Simulation summary

| Compound | Space group | Theory | Absorption cross section per unit volume of a small sphere in water from 400 to 700 nm [μm²/μm³] | Absorption cross section per unit volume of a small sphere in water from 700 to 1350 nm [μm²/μm³] |
|---|---|---|---|---|
| La2Ir4InSn3 | P-4m2 | DFT (r2SCAN) | 17 | 6.1 |